At the PBE+D3 level, tetragonal BiOCl in P4/nmm (remark: the highest of several in any direction) shows a zone-center LO phonon frequency of 516 cm^-1.
According to HSE, chalcopyrite ZnGeP2 in I-42d, No. 122 (remark: the highest of several in any direction) has a zone-center LO phonon frequency of 411 cm^-1.
At the HSE level, zircon-type LuVO4 in I41/amd, No. 141 (remark: the highest of several in any direction) shows a zone-center LO phonon frequency of 995 cm^-1.
As measured, CoO (Fm-3m) has a zone-centre LO phonon of 546 cm⁻¹. At the GGA-PBE level, rock-salt CoO in Fm-3m (remark: the mean of the levels into which its lower symmetry splits it; the same as its TO mode, since it is a metal in this method) shows a zone-center LO phonon frequency of 339 cm^-1.
According to revPBE, HgCl in I4/mmm (remark: it relaxed far from the starting structure; the highest of several in any direction) has a zone-center LO phonon frequency of 305 cm^-1.
According to GGA-PBEsol, rutile MnF2 in P42/mnm (remark: the highest of several in any direction) has a zone-center LO phonon frequency of 469 cm^-1.
According to r²SCAN+U, with HSE06's ε∞, calcite-type FeBO3 (remark: the highest of several in any direction) has a zone-center LO phonon frequency of 1358 cm^-1.
At the revPBE+D3 level, wittichenite (BiCu3S3) (remark: it relaxed far from the starting structure; the highest of several in any direction) shows a zone-center LO phonon frequency of 372 cm^-1.
According to RPBE, ilmenite-type MnTiO3 (remark: the highest of several in any direction) has a zone-center LO phonon frequency of 658 cm^-1.
At the DFT-LDA level, LiYF4 in I41/a (remark: the highest of several in any direction) shows a zone-center LO phonon frequency of 605 cm^-1.
At the GGA-PBE level, ZnGa2O4 spinel (remark: the highest of several) shows a zone-center LO phonon frequency of 622 cm^-1.
At the r²SCAN+D3 level, NdVO4 in I41/amd, No. 141 (remark: the highest of several in any direction) shows a zone-center LO phonon frequency of 960 cm^-1.
According to revPBE, LiV3O8 in P21/m, No. 11 (remark: the highest of several in any direction) has a zone-center LO phonon frequency of 1023 cm^-1.
According to r²SCAN, hetaerolite (ZnMn2O4) (remark: the highest of several in any direction; with HSE06's ε∞) has a zone-center LO phonon frequency of 736 cm^-1.
At the r²SCAN level, ZnCo2O4 in Fd-3m (remark: the highest of several) shows a zone-center LO phonon frequency of 700 cm^-1.
At the r²SCAN+rVV10 level, delafossite LaCuO2 (remark: the highest of several in any direction) shows a zone-center LO phonon frequency of 707 cm^-1.